r²SCAN+rVV10 predicts that Pb on Zn's site in MgZnSe2 [P-4m2] (an ordered alloy) has a distance from the Pb atom to its nearest neighbour, Se (charge +2) of 2.64 Å and a displacement of the Pb atom from the lattice site (charge +2) of 0.02 Å.

r²SCAN+rVV10 gives Pb on As's site in monoclinic As2Se3 [P21/c] (on the 4e site with 3 Se neighbours at a mean 2.43 Å) a distance from the Pb atom to its nearest neighbour, Se (charge +1) of 2.83 Å, a displacement of the Pb atom from the lattice site (charge +1) of 0.70 Å, a distance from the Pb atom to its nearest neighbour, Se (charge -1) of 2.77 Å and a displacement of the Pb atom from the lattice site (charge -1) of 0.42 Å.